* Ti₃InGa₂ (P4/mmm): PET-OMAD-S (machine-learned potential) (remark: without LO-TO splitting) highest phonon wavenumber at q = 0 (without LO–TO splitting) 261 cm^-1
* LiZrCu₄ (F-43m): r²SCAN (remark: without LO-TO splitting) highest phonon wavenumber at q = 0 (without LO–TO splitting) 356 cm^-1
* ordered Cd₀.₂₅Hg₀.₇₅Te (P-4m2): WC (remark: without LO-TO splitting) highest phonon wavenumber at q = 0 (without LO–TO splitting) 160 cm^-1
* CuSc₃As₂Te₂ (P-4m2): r²SCAN (remark: without LO-TO splitting) highest phonon wavenumber at q = 0 (without LO–TO splitting) 277 cm^-1